Calculated properties

(101) surface of α-cristobalite SiO2 with 4.9 Q³ silanols/nm², band of the bend of OH bonded to Si (mixed with the Si-O stretch of OH bonded to Si; the lower in wavenumber of 2 such; one mode per cell) at the reacting site after the step Hf-O-H* + SiCl4 → Hf-O-SiCl3* + HCl (earlier: HfCl4 binds at O-H and loses Cl as HCl, then H2O replaces the grafted group's Cl with OH, releasing HCl (three times)), in-plane cell area of 1.6 nm²
functional: r2SCAN+rVV10
remark: not checked against measurements; the product may have lower forms
infrared band strength per cell for out-of-plane polarisation: 41 km/mol

ZnMe2 adsorbed on hydroxylated β-Ga2O3(010), with 5.8 terminal OH and 5.8 bridging OH per nm², molecularly adsorbed at 0.73 per nm²
functional: rev-vdW-DF2//r2SCAN+rVV10
remark: not checked against measurements; at best metastable, as a reacted form is lower in r2SCAN+rVV10
adsorbate binding energy Eb (more negative = stronger binding): -0.54 eV

gas-phase reaction AlH3(N(CH3)3) → AlH3 + N(CH3)3
functional: r2SCAN+rVV10//PBE0-D3(BJ)
remark: the same calculation in ωB97M-V missed its lab check
ΔHr(T = 298 K): 142.2 kJ/mol

gaseous MoCl3(NCMe), name: (acetonitrile)trichloromolybdenum
functional: binary-encounter-Bethe (BEB) theory on Hartree-Fock orbitals with an ωB97M-V threshold
remark: not checked against measurements; Hartree-Fock's electronic state may differ from DFT's
total electron impact ionisation cross-section at 50 eV: 18.8 Å²
total electron impact ionisation cross-section at 70 eV: 19.8 Å²
total electron impact ionisation cross-section at 100 eV: 19.3 Å²
total electron impact ionisation cross-section at 200 eV: 15.2 Å²
total electron impact ionisation cross-section at 500 eV: 8.90 Å²
total electron impact ionisation cross-section at 1000 eV: 5.38 Å²

perovskite modification of CaZrO3, (110)-oriented film under -2% biaxial strain, Pnma phase
functional: r2SCAN+rVV10
remark: not checked against measurements
average Ca–ligand bond length: 2.427 Å
smallest nearest-neighbor distance around Ca: 2.293 Å
Ca-site ECoN: 6.4
maximum atomic displacement of Ca relative to its ideal position: 0.33 Å
average Zr–ligand bond length: 2.090 Å
smallest nearest-neighbor distance around Zr: 2.075 Å

SiCl3N(CH3)2(ads) → SiCl2N(CH3)2(ads) + Cl(ads) on Ni-terminated δ-Ni2Si(100) (axes b < a < c)
functional: r2SCAN+rVV10//rev-vdW-DF2
remark: not checked against measurements
surface reaction energy ΔE, each adsorbate in its own cell: -1.03 eV

AlH3Br_ads → AlH3_ads + Br_ads on aluminum-terminated Al3Ti(110)
functional: rev-vdW-DF2
remark: this method missed its lab check
energy barrier for the surface reaction from the adsorbed initial state: 0.33 eV

hydroxylated anatase TiO2(001) at a terminal OH coverage of 4.7 nm⁻², O atom (in C9H21O6Ti; bonded to H and O; donating an H bond to O) of the adsorbed product of the step O-Ti(OiPr)3* + O3 → O-Ti(OiPr)2(OCMe2-OOOH)* (earlier: Ti(OiPr)4 binds at O-H and loses OiPr as iPrOH), areal coverage of 0.78 per square nanometer
functional: HSE06 ΔSCF on r2SCAN+rVV10 geometries
remark: its lab check passed, but had no case like this; the real surface's full reconstruction is left out; the product may have lower forms; less sure, as electrons probably drifted into a level that the hole pulls down
EB(O 1s) (adsorbate-free surface E_vac = 0, calibrated to one experimental line): 539.15 eV
O 1s relative binding energy (substrate line set to zero): 3.40 eV

dissociative (e,2e) reaction of gas-phase HfCl2(OH)2 leading to neutral HfCl(OH)2 and the Cl⁺ ion
functional: CCSD(T)//ωB97X-D3(BJ)
remark: not checked against measurements
minimum energy thermochemically required for the reaction at 0 K: 18.20 eV

reaction Ni(iPr-amd)2* → Ni(CH3CH(CH2)NC(CH3)NCH(CH3)CH3)(iPr-amd)* + H* on Al/Ni-terminated NiAl(110), iPr-amd: N,N'-diisopropylacetamidinate
functional: r2SCAN+rVV10//rev-vdW-DF2
remark: this method puts whole depositions too far uphill
surface reaction energy ΔE, each adsorbate in its own cell: -0.94 eV

the gas-phase dissociative electron attachment e⁻ + CoOI2 → CoOI⁻ + I
functional: r2SCAN-D4//ωB97X-D3(BJ)
remark: not checked against measurements; a ground state's spin is unsure; an electronic state is unsure
minimum energy thermochemically required for the reaction at 0 K: -1.77 eV

amorphous indium gallium oxide with an atomic In:Ga ratio of 3:1, Ga atom (bonded to 4 O; to 5 O without the defect; 2.39 Å from the defect) at an O vacancy (charge +2; the missing O was bonded to 2 In and 2 Ga; nearest metals In at 2.2 Å, Ga at 2.4 Å, In at 2.5 Å, Ga at 2.6 Å and Ga at 3.4 Å)
functional: DFT-r2SCAN
remark: not checked against measurements; a learned potential made the glass; includes a lasting rearrangement of the glass; without the cell's charged background, about 0.2 eV higher per unit of positive charge; with the core hole its sign may differ
Ga 1s BE shift (initial state only) vs. mean Ga BE of the defect-free film: 0.11 eV
change in the atom's initial-state Ga 1s binding energy on introducing the defect: 0.20 eV

baddeleyite (ZrO2), Co at an interstitial site (Co(i))
functional: DFT-HSE06
remark: a lower state may be missing; less sure for a partly filled d or f shell; the host's gap may be too narrow; this method missed its lab check
transition level ε(0/1−) measured from the VBM: 4.96 eV
transition level ε(0/1−) measured down from the CBM: 0.30 eV

process e⁻ + Mo(CO)(NH3) → Mo(NH3)⁻ + CO (DEA, gas phase)
functional: r2SCAN-D4//ωB97X-D3(BJ)
remark: not checked against measurements
minimum energy thermochemically required for the reaction at 0 K: 1.31 eV

SiH4 adsorbed on bare zinc-blende ZnS(110), coverage 0.82 per nm², intact
functional: RPBE-D3//r2SCAN+rVV10
remark: the same calculation in r2SCAN+rVV10 missed its lab check
adsorbate binding energy Eb (more negative = stronger binding): -0.35 eV

amorphous In-Zn oxide (In:Zn = 1:3), O atom (bonded to 4 Zn; 3.14 Å from the defect) at interstitial H (charge -1; as a hydroxyl; nearest metals Zn at 2.3 Å, Zn at 2.4 Å, Zn at 2.5 Å, Zn at 2.7 Å and Zn at 2.9 Å)
functional: LAK on r2SCAN geometries
remark: such values missed their lab check; a learned potential made the glass; it may ionize in a larger cell; metals trap two of the electrons, and in HSE06 such forms are almost never as stable as charge +1; includes a lasting rearrangement of the glass
¹⁷O QCC (C_Q): -3.10 MHz

gas-phase dissociation CH2(SiMe3)2 → (CH3)3SiCHSi(CH3)3 + H, parent molecule: bis(trimethylsilyl)methane
functional: r2SCAN-D4//ωB97X-D3(BJ)
remark: not checked against measurements
bond dissociation energy at 0 K: 3.97 eV

gas-phase dissociative electron attachment e⁻ + SnHMe → SnMe⁻ + H
functional: PBE0-D3(BJ)//ωB97X-D3(BJ)
remark: not checked against measurements
minimum energy thermochemically required for the reaction at 0 K: 1.56 eV

B1-phase GaN with Lu occupying 33.3% of cation sites, fully relaxed, single Ga32Lu16N48 SQS
functional: DFT (LDA)
remark: the same calculation in r2SCAN+rVV10 missed its lab check
energy relative to the wurtzite-type (B4) structure: 390.9 meV per formula unit

Ta_6 cluster supported on a WS2 monolayer, unreacted with the surface
functional: r2SCAN+rVV10
remark: this method missed its lab check; rests on an intact structure that is metastable against reacting with the surface; the program warned about an electronic state; the flat form isn't level
energy of the heaped or upright form less the flat-lying form: -4.04 eV

isolated neutral Pd–W atom pair, lowest state found, referenced to the free atoms
functional: scalar-relativistic CCSD(T)
remark: not checked against measurements; lacks spin-orbit coupling, which matters here
interaction potential at an internuclear distance of 1.1 Å: 143.6 eV
interaction potential at an internuclear distance of 1.2 Å: 87.97 eV
interaction potential at an internuclear distance of 1.3 Å: 53.55 eV
interaction potential at an internuclear distance of 1.4 Å: 32.18 eV
interaction potential at an internuclear distance of 1.5 Å: 18.85 eV
interaction potential at an internuclear distance of 1.6 Å: 10.66 eV

amorphous InGaZnO4 (a-InGaZnO4), O atom (bonded to 1 In and 2 Ga; 2.82 Å from the defect) at an O vacancy holding one H (charge +1; as H on metal; the missing O was bonded to 3 In and 1 Zn; nearest metals Zn at 2.1 Å, In at 2.1 Å, In at 2.6 Å, In at 2.8 Å and Ga at 3.0 Å)
functional: DFT-r2SCAN
remark: not checked against measurements; a learned potential made the glass; the structure isn't a minimum in HSE06; without the cell's charged background, about 0.2 eV higher per unit of positive charge; with the core hole its sign may differ
O 1s BE shift (initial state only) vs. mean O BE of the defect-free film: 0.15 eV
change in the atom's initial-state O 1s binding energy on introducing the defect: 0.03 eV

bare monoclinic HfO2(-111), band of the antisymmetric Hf-O stretch of O bonded to three Hf (mixed with the skeletal bend at Hf bonded to seven O; one mode per cell) at the reacting site after the step HfCl4 → HfCl3* + Cl*, 1.3 nm² cell
functional: r2SCAN+rVV10
remark: not checked against measurements; the product may have lower forms
infrared band strength per cell for out-of-plane polarisation: 84 km/mol

transition state in the aqueous oxidation of the Ge-H bond of Ge(SiH3)3-H (a cluster model of SiGe) by peracetic acid, 3 further explicit waters, etchant at 1 mol/L, one-step oxidation; at this point: Ge-O forms, H-O forms, Ge-H breaks and O-O breaks
functional: ωB97M-V/SMD//B3LYP-D4
remark: probably too high, as this functional overestimates saddles with a long O-O bond
Ge–H(leaving group) Wiberg bond index: 0.68
IAO charge on the central Ge atom: -0.09 e
IAO partial charge of the leaving hydrogen atom: 0.04 e
Wiberg bond index of the forming Ge–O bond: 0.11